HSE06 hybrid DFT gives cesium molybdenum fluoride (Cs₂MoF₅) (space group P4/mmm) (remark: doubtful: it includes the strain energy of another functional's geometry) an energy of formation of -2.8 eV/atom. DFT-LDA gives magnesium tin sulfide (Mg₂SnS₄) (space group P-3m1) an energy of formation of -1.1 eV/atom. TM predicts that Mo₂Rh₃Co₃ intermetallic (space group Amm2) (remark: doubtful: it includes the strain energy of another functional's geometry) has an energy of formation of -0.1 eV/atom. r2SCAN+D3(BJ) predicts that TiNb3S4Se4 (space group P3m1) has an energy of formation of -1.2 eV/atom. DFT (PBEsol) gives Ba3In4O9 (space group R32) an energy of formation of -2.1 eV/atom. PET-OMAD-S (machine-learned potential) gives HgZn₄S₂Te₃ (space group R3m) an energy of formation of -0.4 eV/atom. rSCAN predicts that Ga₂AlN₂P (space group P6₃mc) (remark: doubtful: it includes the strain energy of another functional's geometry) has an energy of formation of -0.5 eV/atom. RPA@PBEsol predicts that MnCo (space group P4/mmm) (remark: not the ground state; doubtful: it includes the strain energy of another functional's geometry) has an energy of formation of 0.1 eV/atom. SevenNet-0 (machine-learned potential) gives lithium yttrium scandium selenide (Li₂YScSe₄) (space group P2/m) an energy of formation of -1.7 eV/atom. r2SCAN meta-GGA gives Hf2Ru3Ni4 (space group C2/m) (remark: doubtful: it includes the strain energy of another functional's geometry) an energy of formation of -0.3 eV/atom. HSE06 hybrid DFT gives MgAu₂SiSe₄ (space group I-42m) an energy of formation of -0.5 eV/atom. DFT (PBEsol) predicts that barium nickel oxide (BaNiO₃) (space group Pm-3m) has an energy of formation of -1.5 eV/atom.